First-principles data

With G0W0@ωB97X-D3(BJ)//ωB97X-D3(BJ), we obtain for gaseous CF3OCF3 (name: bis(trifluoromethyl) ether) (remark: not checked against measurements) a binding energy of occupied level 9 counted down from the HOMO, degenerate levels counted once of 21.4 eV, a binding energy of occupied level 10 counted down from the HOMO, degenerate levels counted once of 22.0 eV, a binding energy of occupied level 11 counted down from the HOMO, degenerate levels counted once of 22.7 eV, a binding energy of occupied level 12 counted down from the HOMO, degenerate levels counted once of 24.0 eV, a binding energy of occupied level 13 counted down from the HOMO, degenerate levels counted once of 26.1 eV and a binding energy of occupied level 14 counted down from the HOMO, degenerate levels counted once of 34.7 eV.